Crystal	Symmetry	Theory	Volume [Å³/atom]
Ir3Au2	R-3m, no. 166	DFT-r2SCAN	15.4
Ni5B3	I4/mcm, no. 140	DFT-r2SCAN	8.4
Nd2Cu2Hg	Cmmm	DFT-r2SCAN	22.6
Nb2InB	P63/mmc, no. 194	DFT-r2SCAN	16.5